When the neutral Zn vacancy (V(Zn)) (next to 4 S) in Cd3Zn3S4Se2 [No. 115] (24-atom cell) is calculated with BLYP+D3(BJ) (remark: doubtful), the total magnetic moment per cell is 0.482 μB and the maximum site-projected spin moment is 0.102 μB.
We ran DFT (PBEsol) on a neutral interstitial F atom (F(i)) in KCrC4H4O10 [No. 12] (40-atom cell) and found that its total magnetic moment per cell is 5 μB and its maximum site-projected spin moment is 2.466 μB.
We ran DFT-LDA on the neutral Co vacancy (V(Co)) in LiZrCoGe [No. 216] (32-atom cell) (remark: doubtful) and found that its total magnetic moment per cell is 0.000 μB and its maximum site-projected spin moment is 0.000 μB.
When a Sn dopant on an As site (Sn(As)) in BaZrAs2O8 [No. 12] (1 in 8) is calculated with DFT-LDA, the total magnetic moment per cell is 1 μB and the maximum site-projected spin moment is 0.690 μB.
We ran HSE06 hybrid DFT on a neutral Np vacancy in NpSbTe [P4/nmm] (24-atom cell) (remark: doubtful) and found that its total magnetic moment per cell is 26.32 μB.
We ran GAM on the neutral Ti vacancy (V(Ti)) (site 1 of 3) in Rb2Ti6O13 [No. 12] (42-atom cell) and found that its total magnetic moment per cell is 2 μB and its maximum site-projected spin moment is 0.838 μB.
When a neutral Cu vacancy in Ba2UCu2S5 [C2/m] (30-atom cell) is calculated with r2SCAN meta-GGA, the total magnetic moment per cell is 5.002 μB and the maximum site-projected spin moment is 1.905 μB.
When a N dopant on a S site (N(S)) (site 3 of 4) in Ca2GeS4 [No. 4] (1 in 16) is calculated with r2SCAN meta-GGA, the total magnetic moment per cell is 1 μB and the maximum site-projected spin moment is 0.619 μB.
When a Ba dopant on a Cs site (Ba(Cs)) in Cs2KMoF6 [No. 225] (1 in 6) is calculated with HSEsol, the total magnetic moment per cell is 8 μB and the maximum site-projected spin moment is 1.932 μB.
When a Mn dopant on a vanadium site (Mn(V)) in VIn2AlO6 [No. 146] (1 in 4) is calculated with r2SCAN+rVV10, the total magnetic moment per cell is 10 μB and the maximum site-projected spin moment is 4.002 μB.
We ran rVV10 on a Bi dopant on a Se site (Bi(Se)) (next to 1 Ga and 2 In) in In3GaSe2S2 [No. 8] (1 in 6) (remark: doubtful: the moment doesn't fit the electron count, so bands are partly filled on this k-mesh) and found that its total magnetic moment per cell is 0.552 μB and its maximum site-projected spin moment is 0.116 μB.
We ran DFT (PBEsol) on a Cd dopant on a Ga site (Cd(Ga)) (site 1 of 2) in ScIn2Ga2N5 [No. 160] (1 in 6) (remark: doubtful: the moment doesn't fit the electron count, so bands are partly filled on this k-mesh) and found that its total magnetic moment per cell is 0.673 μB and its maximum site-projected spin moment is 0.188 μB.